Simulation summary

## La3Zn2Sn2 [Immm]
r²SCAN results
cell volume per atom: 28.7 Å³/atom

## magnesium orthosilicate [Cmc2_1], Nb(Si) defect, 1 in 6
GW (G₀W₀@r2SCAN) results
theoretical largest energy gap near the Fermi level: 3.501 eV
theoretical ε(lowest unoccupied) − ε(highest occupied): 3.501 eV
experiment: undoped Mg2SiO4 (forsterite, Pnma): band gap = 8.7 eV (300 K, normal-incidence specular reflectance)